Calculated properties

Formula  Symmetry  Method  Shear modulus [GPa]  Young modulus [GPa]
PbCd5O10B2  Pnma, orthorhombic  r2SCAN  40  109